First-principles data

With HSE, we obtain for substitutional Ti on the Zn site (Ti_Zn) in MgZn7Se8 (F-43m) (ordered alloy, Wyckoff position 4b, coordinated by 4 Se at an average distance of 2.47 Å) (remark: this method missed its lab check on levels) an emission FWHM at 300 K for hole capture in charge state 0 of 0.31 eV.